{"formula": "Ta(110) with its terrace covered by 0.8 F per nm²", "case": "etch step *TaOF + *F → TaOF2(g) (the Ta is an adatom, and takes F from the terrace), 1.23 nm² cell", "xc": "rev-vdW-DF2//r2SCAN+rVV10", "remark": "not checked against measurements; a higher saddle may lie on the way; its electronic state is in doubt; the open-shell product is less sure", "overall barrier including desorption (largest rise from any state to a later one) [eV]": 4.51}
{"formula": "outward diffusion of N at the Si-terminated C49-TiSi2(021) surface", "case": "axes a < c < b, the most weakly bound atom of an adsorbed layer of 4.9 N atoms/nm² (4 per cell), with the others left on the surface, from its most stable site 2.37 to 4.73 Å deep to that up to 2.37 Å deep", "xc": "r2SCAN+rVV10 on rescaled rev-vdW-DF2 geometries", "remark": "not checked against measurements; the real surface would probably be partly covered by its own adatoms; a lower minimum on the inner side makes the barrier from there higher", "overall electronic energy barrier (w/o ZPVE) [eV]": 1.57}
{"formula": "B in-diffusion at Ru(10-15) (stepped surface)", "case": "1.0 B atoms/nm², from its most stable site on the surface to that up to 2.15 Å deep", "xc": "BEEF-vdW on rescaled rev-vdW-DF2 geometries", "remark": "not checked against measurements; the highest saddle may be that of a move along the surface; the saddle leads to a state with a displaced host atom", "overall electronic energy barrier (w/o ZPVE) [eV]": 1.70}
{"formula": "F diffusion toward the bulk at the Mo/Si-terminated (110) face of MoSi2 in its tetragonal form", "case": "the most weakly bound atom of an adsorbed layer of 5.6 F atoms/nm² (3 per cell), with the others left on the surface, from its most stable site on the surface to that 2.15 to 4.3 Å deep", "xc": "RPBE on rescaled rev-vdW-DF2 geometries", "remark": "not checked against measurements; a lower route may have been missed; the saddle leads to a state with a displaced host atom", "overall electronic energy barrier (w/o ZPVE) [eV]": 5.31}
{"formula": "low-cristobalite SiO2(101) carrying 4.9 single (Q³) SiOH groups per 100 Å²", "case": "reaction O-H* + La(iPrCp)3 → O-La(iPrCp)2* + iPrCpH (first ligand exchange), 1.63 nm² cell", "xc": "r2SCAN+rVV10", "remark": "this method missed its lab check on barriers; the path ends above the lowest product, and the step's own rise may be far lower", "overall energy barrier including desorption (largest rise from any state to a subsequent one) [eV]": 1.39}
{"formula": "hydrogen-terminated diamond(100) (2×1), a single H on every dimer atom", "case": "etch step (*C)2(*CH)CH + OH(g) → (*C)2(*CH)C• + H2O(g) (OH• taking H), 1.01 nm² cell", "xc": "HSE06-D3(BJ)//r2SCAN+rVV10 with a CCSD(T) cluster correction", "remark": "this method missed its lab check on barriers; no saddle was found; semilocal DFT tends to lower or remove radicals' barriers; the barrier from the intact adsorbed state is unknown", "overall barrier including desorption (largest rise from any state to a later one) [eV]": 0.27}
{"formula": "inward diffusion of H at the Co/Si-terminated CoSi2(110) surface", "case": "the most weakly bound atom of an adsorbed layer of 9.9 H atoms/nm² (8 per cell), with the others left on the surface, from its most stable site on the surface to that up to 2.15 Å deep", "xc": "BEEF-vdW on rescaled rev-vdW-DF2 geometries", "remark": "not checked against measurements; metastable, as a structure with another adatom moved lies lower; the saddle leads to a state with another adatom moved", "overall electronic energy barrier (w/o ZPVE) [eV]": 1.35}
{"formula": "hydroxylated tetragonal SrTiO3(001), SrO-terminated, with 3.3 OH bridging two Sr and 3.3 lattice OH per nm²", "case": "etch step *Sr + *OH + HF(g) + HF(g) → *Sr-F + HF(g) + H2O(g) (HF turning OH into H2O, with a second HF as the proton's relay, with its F going to Sr), 1.21 nm² cell", "xc": "HSE06-D3(BJ)//r2SCAN+rVV10", "remark": "not checked against measurements; a better way to the gas may need less; no saddle was found; other bonds change too; the surface is metastable, as it has a lower form", "overall barrier including desorption (largest rise from any state to a later one) [eV]": 2.82}
{"formula": "fluorinated w-ZnO(10-10) (11.9 F/nm²)", "case": "ligand transfer F* + AlF(CH3)2 → CH3* + AlF2(CH3), which hands CH3 to a top Zn atom (originally bonded to 4 F and 1 O), 1.34 nm² cell", "xc": "rev-vdW-DF2//r2SCAN+rVV10", "remark": "r2SCAN+rVV10 missed its lab check on barriers; a higher saddle may lie on the way; a more strongly bound state lies off this path; the surface is metastable, as it has a lower form", "overall barrier including desorption (largest rise from any state to a later one) [eV]": 1.40}
{"formula": "LiF(100)", "case": "ligand transfer F* + Ga(CH3)3 → CH3* + GaF(CH3)2, which hands CH3 to a top Li atom (originally bonded to 5 F), 1.18 nm² cell", "xc": "RPBE//r2SCAN+rVV10", "remark": "r2SCAN+rVV10 missed its lab check on barriers; a higher saddle may lie on the way; no saddle was found; the ligand ends on another atom", "overall barrier including desorption (largest rise from any state to a later one) [eV]": 2.26}
{"formula": "outward diffusion of C at the Si/Ti-terminated Ti5Si3(0001) surface", "case": "2.1 C atoms/nm², from its most stable site 2.15 to 4.3 Å deep to that up to 2.15 Å deep", "xc": "RPBE on rescaled rev-vdW-DF2 geometries", "remark": "not checked against measurements", "overall electronic energy barrier (w/o ZPVE) [eV]": 3.23}
{"formula": "monoclinic ZrO2(-111) ALD starting surface with 4.5 bridging hydroxyls (OH) per nm²", "case": "reaction O-H* + ZrCp(NMe2)3 → O-Zr(C5H5)(NMe2)2* + HNMe2 (first ligand exchange), 1.33 nm² cell", "xc": "ωB97M-V//r2SCAN+rVV10", "remark": "r2SCAN+rVV10 missed its lab check on barriers; the path ends above the lowest product, and the step's own rise may be far lower; the saddle covers only part of the step; the saddle may be that of another motion", "overall energy barrier including desorption (largest rise from any state to a later one) [eV]": 0.28}
{"formula": "a-HfO2 with 6.7 OH/nm²", "case": "reaction O-H* + Ta(NtBu)(NEt2)3 → O-Ta(NtBu)(NEt2)2* + HNEt2 (first ligand exchange), 1.19 nm² cell", "xc": "HSE06-D3(BJ)//r2SCAN+rVV10", "remark": "r2SCAN+rVV10 missed its lab check on barriers; a barrierless path may exist; one patch of a glass that a learned potential made; other bonds change too", "overall energy barrier including desorption (largest rise from any state to a later one) [eV]": 0.64}
{"formula": "inward transport of fluorine atoms at the (111)-oriented rhodium surface", "case": "the most weakly bound atom of an adsorbed layer of 5.3 F atoms/nm² (3 per cell), with the others left on the surface, from its most stable site on the surface to that 2.15 to 4.3 Å deep", "xc": "RPBE on rescaled rev-vdW-DF2 geometries", "remark": "not checked against measurements; a lower route may have been missed", "overall electronic energy barrier (w/o ZPVE) [eV]": 5.37}
{"formula": "fluorinated beta-Ga2O3(010), 11.6 F/nm²", "case": "ligand transfer F* + Zn(CH3)2 → CH3* + ZnF(CH3), which hands CH3 to a top Ga atom (originally bonded to 3 F and 2 O), 1.37 nm² cell", "xc": "rev-vdW-DF2//r2SCAN+rVV10", "remark": "r2SCAN+rVV10 missed its lab check on barriers; no saddle was found; the product has a lower form; the surface is metastable, as it has a lower form", "overall barrier including desorption (largest rise from any state to a later one) [eV]": 1.77}
{"formula": "inward transport of carbon atoms at the (100)-oriented molybdenum surface", "case": "1.3 C atoms/nm², from its most stable site up to 2.15 Å deep to that 2.15 to 4.3 Å deep", "xc": "RPBE on rescaled rev-vdW-DF2 geometries", "remark": "the same calculation in rev-vdW-DF2 missed its lab check", "overall electronic energy barrier (w/o ZPVE) [eV]": 1.98}
{"formula": "outward diffusion of O at the Si/Ti-terminated TiSi(210) surface", "case": "axes b < c < a, 1.0 O atoms/nm², from its most stable site 2.15 to 4.3 Å deep to that up to 2.15 Å deep", "xc": "rev-vdW-DF2", "remark": "not checked against measurements", "overall electronic energy barrier (w/o ZPVE) [eV]": 0.38, "barrier zero-point correction ΔZPE [eV]": 0, "frequency factor at 300 °C [s⁻¹]": 4.8e+12}
{"formula": "Si0.5Ge0.5(100)-(2×1), with one F on each dimer atom", "case": "etch step (*Ge)GeF3 + F(g) → *Ge• + GeF4(g) (F• breaking the last Ge-Ge back bond; once the site has reacted with 2 F2), 1.22 nm² cell", "xc": "RPBE//r2SCAN+rVV10", "remark": "r2SCAN+rVV10 missed its lab check on barriers; no saddle was found; one random arrangement of the alloy; other bonds change too; semilocal DFT tends to lower or remove radicals' barriers", "overall barrier including desorption (largest rise from any state to a later one) [eV]": 0.00}
{"formula": "4H-SiC(000-1) slab whose top C atoms each carry one H", "case": "etch step (*Si)3CH + OH(g) → (*Si)3C• + H2O(g) (OH• taking H), 0.98 nm² cell", "xc": "rev-vdW-DF2//r2SCAN+rVV10", "remark": "r2SCAN+rVV10 missed its lab check on barriers; no saddle was found; on the hexagonally stacked one of this polytype's two terraces; semilocal DFT tends to lower or remove radicals' barriers", "overall barrier including desorption (largest rise from any state to a later one) [eV]": 0.32}
{"formula": "HfF4(100) carrying one additional HfF4 formula unit", "case": "ligand transfer F* + HCl → Cl* + HF, which hands Cl to the added Hf atom (originally bonded to 6 F), 1.52 nm² cell", "xc": "HSE06-D3(BJ)//r2SCAN+rVV10", "remark": "r2SCAN+rVV10 missed its lab check on barriers; a more strongly bound state lies off this path", "overall barrier including desorption (largest rise from any state to a later one) [eV]": 0.75}
{"formula": "outward migration of nitrogen at Ti(0001)", "case": "1.9 N atoms/nm², from its most stable site 2.15 to 4.3 Å deep to that up to 2.15 Å deep", "xc": "BEEF-vdW on rescaled rev-vdW-DF2 geometries", "remark": "the same calculation in rev-vdW-DF2 missed its lab check; magnetic, but relaxed without spin", "overall electronic energy barrier (w/o ZPVE) [eV]": 2.14}